First-principles data

alpha-quartz SiO2 (space group P3221), Zr on Si's site next to a vacancy of Si, charge -1, spin 1/2, about C1 symmetry; r2SCAN on HSE06 geometries; net spin on all the O atoms: 1.00 electrons; net spin on all the Si atoms: 0.01 electrons; net spin on all the Zr atoms: -0.01 electrons